Task: estimate the r2SCAN result for ScAlSi2O7 [C2].
Answer: calculated electronic band gap 5.18 eV